Computed values

1. the reaction NH3* → NH2* + H* on Mo(110) precovered with 5.3 Cl per nm², 1.12 nm² cell: harmonic transition-state theory on optB88-vdW//rev-vdW-DF2 (remark: the same calculation in rev-vdW-DF2 missed its lab check on clean surfaces' barriers; the layer rearranges into a higher form than its reference, and a lower one may exist) lg(k_fwd/s⁻¹) at 200 °C 3.2, lg(k_fwd/s⁻¹) at 300 °C 4.8, lg(k_fwd/s⁻¹) at 400 °C 6.0, 300 °C reverse rate constant per site at unit coverages, log10(k/s⁻¹) 0.1
2. decomposition of adsorbed IrO(acac) to adsorbed Ir(acac) and an adsorbed O atom on Ir(211), acac: acetylacetonate: harmonic transition-state theory on r2SCAN+rVV10//rev-vdW-DF2 (remark: the same calculation in rev-vdW-DF2 missed its lab check on barriers; the barrier may be too low, as DFT didn't follow the whole path) lg(k_fwd/s⁻¹) at 200 °C 6.4, lg(k_fwd/s⁻¹) at 300 °C 7.6, lg(k_fwd/s⁻¹) at 400 °C 8.4, 300 °C reverse rate constant per site at unit coverages, log10(k/s⁻¹) 3.8
3. the reaction RuO2* → RuO* + O* on Ru(0001): harmonic transition-state theory on optB88-vdW//rev-vdW-DF2 (remark: the same calculation in rev-vdW-DF2 missed its lab check on barriers) lg(k_fwd/s⁻¹) at 200 °C 10.8, lg(k_fwd/s⁻¹) at 300 °C 11.2, lg(k_fwd/s⁻¹) at 400 °C 11.5, 300 °C reverse rate constant per site at unit coverages, log10(k/s⁻¹) 7.0, common logarithm of the reaction probability per molecule striking the surface from the gas at 300 °C 0.0
4. the reaction RhH* → Rh* + H* on Rh(111): harmonic transition-state theory on RPBE//rev-vdW-DF2 lg(k_fwd/s⁻¹) at 200 °C 10.3, lg(k_fwd/s⁻¹) at 300 °C 10.7, lg(k_fwd/s⁻¹) at 400 °C 11.1, 300 °C reverse rate constant per site at unit coverages, log10(k/s⁻¹) 11.7